Calculated properties

Task: estimate the rev-vdW-DF2 result for neutral N in an interstitial position (N_{i}) in Mg9In2Sn (space group P4/mmm) (supercell of 24 atoms).
Answer: DOS near EF (about ±0.4 eV) 0.402 states/eV per atom

Q: What does GGA-PBEsol give for AuAg5Zn6 (space group Cmmm)?
A: The DOS near EF (about ±0.4 eV) is 0.240 states/eV per atom.

Task: estimate the r2SCAN+SOC result for neutral Pt on the Ru site (Pt_{Ru}) (site 2 of 4) in Ti2Ru4PtAl3 (space group R3m) (supercell of 30 atoms).
Answer: DOS near EF (about ±0.4 eV) 0.212 states/eV per atom

Task: estimate the r2SCAN+rVV10 result for a neutral missing Se atom (v_{Se}) (site 3 of 3) in Mo2SSe3 (space group Pmm2) (supercell of 48 atoms).
Answer: average displacement of first-nearest-neighbor atoms away from the defect site -0.046 Å and maximum host-atom displacement 0.103 Å

Q: What does TM give for Sr3SiCl2 (space group Immm) (remark: doubtful: it includes the strain energy of another functional's geometry)?
A: The formation energy per atom is -1.49 eV per atom.

Q: What does mBEEF give for Mo4CP (space group I422)?
A: The DOS near EF (about ±0.4 eV) is 0.642 states/eV per atom.

Task: estimate the HSE06 hybrid DFT result for a Sb atom occupying a Co lattice site (Sb_{Co}) in CoB2O4 (space group C2/c) (25% Sb doping) (remark: not the ground state).
Answer: theoretical widest band gap in the vicinity of the Fermi level 1.527 eV, theoretical gap between the highest occupied and lowest unoccupied levels 1.527 eV, total spin moment ms of the cell 8 μB and largest local magnetic moment (spin contribution) 2.535 μB

Q: What does r2SCAN+SOC give for Y3C (space group Immm)?
A: The V/N is 25.9 Å³ per atom.

Task: estimate the v2-sregTM result for the (100) surface of TaRuCo2 (space group I4/mmm) (7.4 Å film).
Answer: DOS near EF (about ±0.2 eV) 1.164 states/eV per atom

Q: What does HISS give for Ba substituting for La in La2Pt3GaSi4 (space group C222) (1 in 6)?
A: The DOS near EF (about ±0.4 eV) is 0.269 states/eV per atom.

Task: estimate the r2SCAN meta-GGA result for Pb substituting for Sn (site 1 of 2) in SnSiGe2 (space group Pmc21) (1 in 8).
Answer: a 4.129 Å, unit-cell parameter b 8.291 Å, c-axis lattice parameter 11.67 Å, mean dopant-site bond length (CN = 4) 2.685 Å and relative variation of the volume per atom 0.635 %

Q: What does HSE06 hybrid DFT give for the (100) facet of Cs2ZnSnTe4 (space group I-42m) (13.5 Å slab)?
A: The ionization potential is 5.64 eV.